Calculated properties

MgAl2H8 (magnesium aluminium hydride) (P2, no. 3) / vdW-DF-cx / density 1.41 g/cm^3 / energy above the lowest-energy combination of other phases 18 meV/atom; vs lab value: MgAl2H8 (P-3m1): density = 1.1 g/cm³